Task: estimate the DFT (r2SCAN) result for an O atom (bonded to 2 In, 1 Ga and 1 Zn; 3.35 Å from the defect) at an O vacancy (charge 0; the missing O was bonded to 1 In and 2 Ga; nearest metals In at 1.6 Å, Ga at 1.6 Å, Ga at 2.5 Å, Ga at 3.3 Å and Ga at 3.6 Å) in low-density a-InGaZnO₄ (ρ = 4.75 g/cm³) (remark: not checked against measurements; a learned potential made the glass; includes a lasting rearrangement of the glass; with the core hole its sign may differ).
Answer: initial-state O 1s core-level shift (CLS) from the mean O binding energy in the defect-free film 0.49 eV and initial-state ΔBE(O 1s) vs. the same atom without the defect 0.00 eV